Simulation summary

With r²SCAN on r²SCAN+rVV10 geometries, we obtain for a C atom (in C9H17HfN2O3; bonded to 3 H and N; one of 4 alike) of the adsorbed product of the step O-Hf(C5H5)(NMe2)2* + O3 → O-Hf(NMe2)2(C5H5O3)* (earlier: HfCp(NMe2)3 binds at O-H and loses NMe2 as HNMe2) on (101) face of alpha-cristobalite SiO2 carrying 4.9 hydroxyls per square nanometre as single silanols (coverage 0.61 per nm²) (remark: the product may have lower forms) an initial-state Bader charge of C (no core hole) of 0.44 e, a net Bader charge of the core-ionized carbon atom, core-hole charge included of -0.75 e, a change in adsorbate Bader electron population from the ground state to the core-hole state (overestimates electron transfer) of 0.08 and a max–min spread in initial-state C 1s chemical shifts among like atoms of 0.34 eV.